GGA-PBE run on cubic Li2MgSn (space group No. 225), on the lattice of Li2MgPb finished: electronic DOS in a window of about ±0.2 eV centered on the Fermi energy = 0.261 states/eV per atom, avg. Fermi velocity vF = 7.826 10⁵ m/s
GGA-PBEsol run on orthorhombic Al2BP3 (space group No. 20), C2221 order finished: formation energy from the elements = -0.40 eV/atom
MACE-MPA-0 (machine-learned potential) run on AgAl (space group R-3m), -1% uniaxial strain along [1-100] finished: energy relative to the unstrained structure = 0.295 meV atom⁻¹, axial stress under uniaxial loading (tensile positive) = -0.564 GPa
GGA-PBEsol run on Al2TaNbO8 (space group P2) finished: calculated density = 6.282 g/cm^3, average nearest-neighbor distance = 1.896 Å, cell parameter a = 4.534 Å, b-axis lattice constant = 5.450 Å, c lattice constant = 4.878 Å, lattice parameter β (conventional cell) = 91.58 deg
GGA-PBE run on CoCu2 (space group I4/mmm), +3.6% shear strain between [001] and [100] finished: net magnetization = 0.53 μB/atom
GGA-PBEsol run on monoclinic Ti3NbB4 (space group No. 6), -3.6% biaxial strain in the (010) plane finished: electronic DOS in a window of about ±0.2 eV centered on the Fermi energy = 0.459 states/eV per atom
r2SCAN meta-GGA run on monoclinic WCO (space group No. 12) finished: V/N = 9.5 Å3/atom
GGA-PBEsol run on TaTiW2 (space group F-43m) finished: elastic tensor component C44 = 80.18 GPa, polycrystalline Poisson's ratio ν (Hill average) = 0.345, aggregate compressional wave velocity VP = 4.727 km s⁻¹, transverse elastic wave velocity in the polycrystal = 2.296 km s⁻¹, Debye temperature (elastic) = 304.5 K